DFT results

Q: What does DFT-PBEsol give for CuTiHf (P4/nmm)?
A: The atomic volume is 16.4 Å³/atom.

Task: estimate the DFT-r2SCAN result for Cu$_2$Pd$_3$ (I4/mmm).
Answer: atomic volume 13.6 Å³/atom

Q: What does MACE-MPA-0 (machine-learned potential) give for AgSr$_8$ (I4/mmm)?
A: The atomic volume is 49.2 Å³/atom.

Q: What does DFT-r2SCAN give for AlZrSc$_2$C (P4/mmm)?
A: The atomic volume is 18.3 Å³/atom.

Task: estimate the SevenNet-l3i5 (machine-learned potential) result for La$_4$GeSb (P2$_1$/m) (remark: doubtful: it relaxed to a cell whose proportions differ from the given one's by over 8%).
Answer: atomic volume 32.4 Å³/atom

Q: What does HSE06+D3(BJ) give for NbMoSe4 (Pmma)?
A: The atomic volume is 19.5 Å³/atom.

Q: What does DFT-PBEsol give for Ti2Te (C2/m)?
A: The atomic volume is 19.8 Å³/atom.

Task: estimate the r²SCAN+rVV10 result for Se8Te3O (C2) (remark: doubtful: it relaxed to a cell whose proportions differ from the given one's by over 8%).
Answer: atomic volume 28.6 Å³/atom